Ag$_5$PS$_4$Cl$_2$ [Amm2], (010) biaxial strain, ε$_∥$ = +1.6%, ε$_⊥$ = 0 by GLLB-SC → conduction-band effective mass 0.25 m_0
In5GaP6 [P3m1] by PBE+D3 → conduction-band effective mass 0.05 m_0
B1 strontium monoselenide, (001)-plane biaxial strain: +2% by PBEsol (remark: doubtful) → conduction-band effective mass 0.39 m_0
YAl5N6 [P3m1] by LDA (remark: doubtful) → conduction-band effective mass 0.98 m_0
In$_2$SrP$_2$ [P6$_3$/mmc] by PBE → conduction-band effective mass 0.07 m_0
TiHfPb$_2$O$_6$ [P4mm], (110)-plane biaxial strain: +1.6% by PBEsol (remark: doubtful) → conduction-band effective mass 0.96 m_0
dicesium sodium yttrium hexachloride (Cs$_2$NaYCl$_6$) [Fm$\bar{3}$m] by revPBE → conduction-band effective mass 1.57 m_0
In4TeSeS2 [P3m1], +3% biaxial strain in the (0001) plane, other dimensions held by PBE+D3(BJ) (remark: doubtful: the gap is so narrow that the bands may be inverted) → conduction-band effective mass 0.17 m_0
TiZnCu$_2$Se$_4$ [I$\bar{4}$2m], at 4 GPa by PBEsol → conduction-band effective mass 1.06 m_0
PbSb2Nb2O9 [I4/mmm] by PBE+D3(BJ) → conduction-band effective mass 0.47 m_0
GaInBP$_3$ [Cm] by PBE → conduction-band effective mass 0.37 m_0
SnSiO$_4$ [Pmn2$_1$] by PBEsol → conduction-band effective mass 0.29 m_0